germanium-doped tetragonal-phase Hf0.5Zr0.5O2 (P42/nmc), doping level 6.25% of cation sites, epitaxially strained to the (001) plane of the polar phase at 0% biaxial strain, in its own lowest-energy orientation, single Hf15Zr15Ge2O64 SQS / r2SCAN+rVV10 (remark: not checked against measurements; the tetragonal cell is distorted, and is tetragonal only on average) / shortest pseudocubic lattice parameter 5.018 Å / middle pseudocubic lattice parameter 5.062 Å / maximum pseudocubic lattice parameter 5.278 Å
the reaction CH3C(CH3)OH* → CH3C(CH2)OH* + H* on Ni(111) / optB88-vdW//rev-vdW-DF2 (remark: not checked against measurements) / reaction energy relative to isolated adsorbed species, without coadsorbate interactions -0.24 eV
Dy/Ta co-substituted anatase TiO2 with 1 Dy and 1 Ta on the Ti sublattice per 8 f.u., relaxed to zero stress, lowest-energy configuration sampled, SG P1 / HSE06 on r2SCAN+rVV10 geometries (remark: not checked against measurements; 4f levels left out) / calculated band-gap energy 3.7 eV
non-crystalline In–Ga–Zn oxide with [In]:[Ga]:[Zn] = 1:1:2, Ga atom (bonded to 4 O; 3.42 Å from the defect) at an O vacancy (charge +2; the missing O was bonded to 2 In and 2 Zn; nearest metals Zn at 2.0 Å, In at 2.4 Å, In at 2.4 Å, Zn at 3.0 Å and Ga at 3.4 Å) / r2SCAN (remark: such values missed their lab check; a learned potential made the glass; includes a lasting rearrangement of the glass) / ⁷¹Ga quadrupolar coupling constant C_Q -12.2 MHz / electric field gradient asymmetry parameter 0.84